{"compound": "rutile TiO2 supercell (8 formula units) with 1 Hf substituting for Ti", "system": "(110) film at 0% biaxial strain, space group C2/m, the ideal rutile cell's axes a ≤ b", "method": "PBEsol on r2SCAN+rVV10 geometries", "remark": "this method missed its lab check; for one orientation of the dopants", "electronic contribution to the permittivity along a": 6.80, "ε^∞_bb": 6.80, "ε_∞ along c": 8.11}
{"compound": "perovskite compound LaLuO3", "system": "stress-free, space group Pnma, pseudocubic axes a ≤ b ≤ c", "method": "DFT-LDA", "remark": "the same calculation in PBEsol on the r2SCAN+rVV10 structure missed its lab check", "electronic contribution to the permittivity along a": 4.52, "ε^∞_bb": 4.73, "ε_∞ along c": 4.73}
{"compound": "perovskite LaAlO3", "system": "(001) film at 0% biaxial strain, space group P-1, pseudocubic axes a ≤ b", "method": "DFT (PBEsol)", "remark": "the same calculation in PBEsol on the r2SCAN+rVV10 structure missed its lab check; its symmetry isn't settled", "electronic contribution to the permittivity along a": 4.73, "ε^∞_bb": 4.79, "ε_∞ along c": 4.80}
{"compound": "anatase cell of 8 TiO2 units with 1 of its titanium atoms replaced by zirconium", "system": "(101) film at -2% biaxial strain, space group Cm, the ideal anatase cell's axes", "method": "DFT (PBEsol)", "remark": "the same calculation in PBEsol on the r2SCAN+rVV10 structure missed its lab check", "electronic contribution to the permittivity along a": 6.29, "ε^∞_bb": 6.66, "ε_∞ along c": 5.87}
{"compound": "Hf-doped SrTiO3 perovskite (1 Hf replacing Ti per 4 f.u.)", "system": "(001) film clamped to the lattice of SrRuO3, space group P1, pseudocubic axes a ≤ b", "method": "DFT (PBEsol)", "remark": "the same calculation in PBEsol on the r2SCAN+rVV10 structure missed its lab check; functionals give different space groups; for one orientation of the dopants", "electronic contribution to the permittivity along a": 5.67, "ε^∞_bb": 5.67, "ε_∞ along c": 5.46}
{"compound": "anatase TiO2 with 6 Ge for Ti in 8 formula units", "system": "one quasi-random cell, stress-free, space group C2/m, the ideal anatase cell's axes a ≤ b", "method": "DFT-LDA", "remark": "the same calculation in PBEsol on the r2SCAN+rVV10 structure missed its lab check", "electronic contribution to the permittivity along a": 4.54, "ε^∞_bb": 4.54, "ε_∞ along c": 4.60}
{"compound": "rutile TiO2 with 6 Zr for Ti in 8 formula units", "system": "one quasi-random cell, stress-free, space group Cm, the ideal rutile cell's axes a ≤ b", "method": "PBEsol on r2SCAN+rVV10 geometries", "remark": "this method missed its lab check", "electronic contribution to the permittivity along a": 5.34, "ε^∞_bb": 5.34, "ε_∞ along c": 6.12}
{"compound": "perovskite compound BaZrO3", "system": "(001) film at +3% biaxial strain, space group Ima2, pseudocubic axes a ≤ b", "method": "DFT (PBEsol)", "remark": "the same calculation in PBEsol on the r2SCAN+rVV10 structure missed its lab check", "electronic contribution to the permittivity along a": 4.91, "ε^∞_bb": 4.91, "ε_∞ along c": 4.95}
{"compound": "(001)-oriented TiO2/SiO2 superlattice in the rutile structure", "system": "2 and 1 cation planes in turn, stress-free, space group P21/c, the ideal rutile cell's axes a ≤ b", "method": "PBEsol on r2SCAN+rVV10 geometries", "remark": "this method missed its lab check", "electronic contribution to the permittivity along a": 6.11, "ε^∞_bb": 6.13, "ε_∞ along c": 7.19}
{"compound": "rutile-type TiO2 with 1 substitutional Mg on the Ti sublattice and 2 interstitial H per 8-formula-unit cell", "system": "lowest arrangement found, stress-free, space group Cm, the ideal rutile cell's axes a ≤ b", "method": "DFT-LDA", "remark": "the same calculation in PBEsol on the r2SCAN+rVV10 structure missed its lab check", "electronic contribution to the permittivity along a": 6.19, "ε^∞_bb": 6.24, "ε_∞ along c": 7.19}
{"compound": "F-doped rutile TiO2 with 4 F replacing O and 1 Ti vacancy per 8 formula units", "system": "lowest arrangement found, stress-free, space group C2/m, the ideal rutile cell's axes a ≤ b", "method": "DFT-LDA", "remark": "the same calculation in PBEsol on the r2SCAN+rVV10 structure missed its lab check", "electronic contribution to the permittivity along a": 5.92, "ε^∞_bb": 5.92, "ε_∞ along c": 6.41}
{"compound": "a (110) superlattice of rock-salt MgO and BeO", "system": "2 and 1 cation planes in turn, stress-free, space group P21/m, pseudocubic axes a ≤ b", "method": "PBEsol on r2SCAN+rVV10 geometries", "remark": "this method missed its lab check", "electronic contribution to the permittivity along a": 3.12, "ε^∞_bb": 3.12, "ε_∞ along c": 3.14}
{"compound": "rutile TiO2 with 1 Ca for Ti and 2 Ta for Ti in 8 formula units", "system": "lowest arrangement found, stress-free, space group Cm, the ideal rutile cell's axes a ≤ b", "method": "DFT-LDA", "remark": "the same calculation in PBEsol on the r2SCAN+rVV10 structure missed its lab check", "electronic contribution to the permittivity along a": 6.15, "ε^∞_bb": 6.15, "ε_∞ along c": 6.82}
{"compound": "Ruddlesden-Popper form of Ca2ZrO4", "system": "stress-free, space group Pbca, the ideal Ruddlesden-Popper cell's axes a ≤ b", "method": "DFT-LDA", "remark": "the same calculation in PBEsol on the r2SCAN+rVV10 structure missed its lab check", "electronic contribution to the permittivity along a": 4.23, "ε^∞_bb": 4.23, "ε_∞ along c": 4.12}
{"compound": "a (110) superlattice of rock-salt SrO and BaO", "system": "1 and 1 cation planes in turn, stress-free, space group P4mm, pseudocubic axes a ≤ b", "method": "DFT-LDA", "remark": "the same calculation in PBEsol on the r2SCAN+rVV10 structure missed its lab check", "electronic contribution to the permittivity along a": 4.17, "ε^∞_bb": 4.17, "ε_∞ along c": 4.12}
{"compound": "a (100) superlattice of rutile TiO2 and HfO2", "system": "1 and 3 cation planes in turn, stress-free, space group P2, the ideal rutile cell's axes", "method": "DFT-LDA", "remark": "the same calculation in PBEsol on the r2SCAN+rVV10 structure missed its lab check", "electronic contribution to the permittivity along a": 5.05, "ε^∞_bb": 5.08, "ε_∞ along c": 5.49}